Computed values

Q: What does BLYP give for Cu3Ni2Sr (#191) (on the lattice of SrNi2Zn3)?
A: The average DOS within approximately ±0.2 eV of the Fermi level is 0.733 states/eV per atom and the highest spin moment of any atom is 0.000 Bohr magnetons.

Task: estimate the GGA-PBEsol result for HfO6Pb2Zr (#146).
Answer: longitudinal wave speed c_L in a polycrystal 3.033 km/s, polycrystalline transverse sound velocity 1.747 km/s and Θ_D (elastic) 227.0 K

Task: estimate the vdW-DF3-opt2 result for tin selenide (#42) (at 2 GPa).
Answer: average DOS within approximately ±0.2 eV of the Fermi level 0.170 states/eV per atom and mean Fermi velocity ⟨v_F⟩ 5.038 10⁵ m/s

Task: estimate the r²SCAN result for Sr3Ca3SnS8 (R-3m) (-3% uniaxial strain along [11-20]).
Answer: atomic volume 26 Å^3/atom

Task: estimate the SevenNet-0 (machine-learned potential) result for CaGa3Al (I4mm) (at 8 GPa).
Answer: atomic volume 18 Å^3/atom

Q: What does HSE06 give for Hg2SeS (Cmmm) (remark: doubtful: the gap is so narrow that the bands may be inverted)?
A: The average electron effective mass is 0.03 m0.

Q: What does GGA-PBEsol give for OZr2 (#162)?
A: The theoretical band gap is 0.0 eV.

Task: estimate the vdW-DF-cx result for Lu3Ni2Rh (#123).
Answer: average DOS within approximately ±0.4 eV of the Fermi level 0.595 states/eV per atom